First-principles data

* Te-substituted diamond (Fd-3m, Te/(Te+C) = 1.56%, Te content 2.8×10²¹ cm⁻³), ordered neutral dopants, r2SCAN lattice parameters of the pristine host, site symmetry 3m, spin-orbit coupling neglected: LAK on r²SCAN geometries (remark: not checked against measurements; another form is close in energy, and other methods may prefer it) calculated mean energy of the Te p level in the gap (above the valence band edge) 3.90 eV, calculated bottom of the Te p level in the gap (above the valence band edge) 3.45 eV, calculated top of the Te p level in the gap (above the valence band edge) 4.11 eV, filling of the Te p level in the gap 100 %, share on Te of the Te p level in the gap 37 %